First-principles data

crystal; functional; remark; adatom adsorption energy at the lower step edge, referenced to the isolated atom (negative if bound) [eV]
single ruthenium adatom at the B-type step edge, with its triangular microfacet, on copper (111); GGA-PBEsol; "the same calculation in r2SCAN+rVV10 missed its lab check on metal adatoms; the adatom is metastable, as it's lower once it enters or rearranges the surface"; -5.114
single ruthenium adatom at the B-type step edge, with its triangular microfacet, on rhodium (111); r2SCAN+rVV10; "this method missed its lab check on metal adatoms; the adatom is metastable, as it's lower once it enters or rearranges the surface; functionals disagree on its spin; the slab's magnetism may be an artefact"; -5.629
a single Ir adatom at an A step (with a square microfacet), with Mn in every second site of its edge, of Ir(111); RPBE; "the same calculation in r2SCAN+rVV10 missed its lab check on metal adatoms; the adatom is metastable, as it's lower once it enters or rearranges the surface; the added element's arrangement is assumed"; -6.080